1. hexagonal PdLaSi (P-6m2, hexagonal): PET-MAD-S 1.6 (machine-learned potential) (remark: without LO-TO splitting) top zone-centre optical mode 273 cm-1
2. tetragonal AlGe2Sb (I-42d, tetragonal): DFT-r2SCAN (remark: without LO-TO splitting) top zone-centre optical mode 368 cm-1
3. trigonal ZnCaLiF6 (P312, trigonal): PET-MAD-S 1.6 (machine-learned potential) (remark: without LO-TO splitting) top zone-centre optical mode 470 cm-1
4. La2BiO2 (I4/mmm), -0.8% biaxial strain in the (001) plane: DFT-PBEsol (remark: without LO-TO splitting) top zone-centre optical mode 444 cm-1